* (101) surface of α-cristobalite SiO₂ bearing 2.4 trimethylsiloxy and 2.4 OH groups per square nanometer, C atom (in a molecule with no bond to the surface; bonded to 3 H and C; one of 2 alike) of intact adsorbed iPrOH, coverage 0.61 per nm²: r²SCAN ΔSCF on r²SCAN+rVV10 geometries (remark: its lab check passed, but had no case like this; one of several forms of this termination) C 1s core-level binding energy (CLBE, from the surface's pre-adsorption vacuum level, aligned to one measured peak) 289.70 eV